Computed values

DFT-LDA gives HfO2:Al (Pca2₁, 6.25% cation-site substitution, 1.56% of O sites vacant for charge balance) ((111) film, 0% biaxial strain, Hf30Al2O63 SQS cell, single domain, axis 1 = long axis, axis 3 ∥ P (fluorite reference)) (remark: not checked against measurements) a piezoelectric constant e33 of -1.36 C m⁻², a piezoelectric constant e31 of -1.14 C m⁻², a piezoelectric constant e32 of -1.44 C m⁻², a piezoelectric constant e15 of -0.18 C m⁻² and a piezoelectric constant e24 of 0.91 C m⁻².

DFT (r2SCAN) predicts that (Zn, Hf)-codoped w-AlN with Zn on 4.17% and Hf on 4.17% of cation sites (0 GPa, Al44Zn2Hf2N48 quasirandom supercell, single configuration, one polar domain) (remark: not checked against measurements) has a piezoelectric constant e33 of 1.58 C m⁻², a piezoelectric constant e31 of -0.59 C m⁻², a piezoelectric constant e15 of -0.30 C m⁻² and an effective thin-film piezoelectric coefficient e31,f of -1.09 C m⁻².

r2SCAN+rVV10 gives titanium-doped ZrO2 in the polar Pca2_1 phase, Ti on 6.25% of cation sites ((111) film, -3% biaxial strain, Zr30Ti2O64 SQS cell, single domain, axis 1 = long axis, axis 3 ∥ P (fluorite reference)) (remark: not checked against measurements) a piezoelectric constant e33 of -2.77 C m⁻², a piezoelectric constant e31 of -1.43 C m⁻², a piezoelectric constant e32 of -2.51 C m⁻², a piezoelectric constant e15 of -0.21 C m⁻² and a piezoelectric constant e24 of 0.83 C m⁻².

r2SCAN+rVV10 predicts that Gd-doped wurtzite Al0.75Sc0.25N with Gd on 2.08% of cation sites (0 GPa, Al35Sc12GdN48 quasirandom supercell, single configuration, one polar domain) (remark: not checked against measurements) has a piezoelectric constant e33 of 2.21 C m⁻², a piezoelectric constant e31 of -0.70 C m⁻², a piezoelectric constant e15 of -0.30 C m⁻² and an effective thin-film piezoelectric coefficient e31,f of -1.85 C m⁻².